Computed values

When TaC in P-62m is calculated with LDA, the density of states within about 0.2 eV of the Fermi level is 0.685 states/eV per atom. When LuNi3Si2 in P6/mmm (+1.5% biaxial strain parallel to (0001)) is calculated with PBEsol, the density of states within about 0.2 eV of the Fermi level is 0.642 states/eV per atom, the energy relative to the unstrained cell is 5.033 meV/atom and the mean in-plane stress, positive in tension is 4.217 GPa. When simple cubic arsenic is calculated with PBEsol+SOC, the density of states within about 0.2 eV of the Fermi level is 0.427 states/eV per atom and the mean Fermi velocity is 16.13 10⁵ m/s. When Sc4Ir2Mg in R-3m is calculated with PBEsol, the density of states within about 0.2 eV of the Fermi level is 0.855 states/eV per atom. We ran HSE06 on PtCoNi in P3m1 and found that its density of states within about 0.2 eV of the Fermi level is 0.384 states/eV per atom, its spin polarisation near the Fermi level is -30.25 % and its largest spin moment on one atom is 2.187 μB. When Sc2PdSb3 in P-4m2 (-0.75% biaxial strain parallel to (001)) is calculated with optB88-vdW, the density of states within about 0.2 eV of the Fermi level is 0.613 states/eV per atom. We ran WC on InScBi in P4/nmm and found that its density of states within about 0.2 eV of the Fermi level is 0.908 states/eV per atom. When Sc3NiGa3Ge2 in P-62m is calculated with WC, the density of states within about 0.2 eV of the Fermi level is 0.527 states/eV per atom. We ran WC on CoPt2 in I4/mmm (+2% biaxial strain parallel to (001)) and found that its density of states within about 0.2 eV of the Fermi level is 0.968 states/eV per atom, its mean Fermi velocity is 4.097 10⁵ m/s, its spin polarisation near the Fermi level is -50.30 % and its largest spin moment on one atom is 1.982 μB. When ZrNbSe2Te2 in P-3m1 (using the ZrTiSe2Te2 cell parameters) is calculated with HSE06, the density of states within about 0.2 eV of the Fermi level is 0.397 states/eV per atom. We ran r2SCAN+SOC on TiMnPdCd in Pmmm (remark: doubtful) and found that its density of states within about 0.2 eV of the Fermi level is 0.686 states/eV per atom, its largest spin moment on one atom is 3.380 μB and its largest orbital moment on one atom, in size is 0.016 μB. When Sr2Au3AlGe4 in P-4m2 is calculated with WC, the density of states within about 0.2 eV of the Fermi level is 0.311 states/eV per atom. When HfV2CrC4 in R3m is calculated with PBEsol, the density of states within about 0.2 eV of the Fermi level is 0.565 states/eV per atom, the spin polarisation near the Fermi level is 16.35 % and the largest spin moment on one atom is 1.109 μB. When ReFe2Al in F-43m (on the lattice of MnFe2Al) is calculated with r2SCAN-L, the density of states within about 0.2 eV of the Fermi level is 1.042 states/eV per atom, the mean Fermi velocity is 2.239 10⁵ m/s, the spin polarisation near the Fermi level is 20.46 % and the largest spin moment on one atom is 2.035 μB. We ran LDA on MgAlBr6 in Fm-3m and found that its density of states within about 0.2 eV of the Fermi level is 0.661 states/eV per atom. When La2Cu2AlInGa4 in Pmm2 (-1.5% biaxial strain parallel to (100)) is calculated with r2SCAN+D4, the density of states within about 0.2 eV of the Fermi level is 0.268 states/eV per atom.